Simulation summary

## K2BaOsO6 (space group P21/c)
DFT (PBE) results
density: 4.84 g/cm³
cohesive energy: 4.74 eV/atom

## Co2IO6 (space group P-31c)
r2SCAN meta-GGA results
density: 6.08 g/cm³
energy above competing phases: 36 meV/atom
cohesive energy: 3.88 eV/atom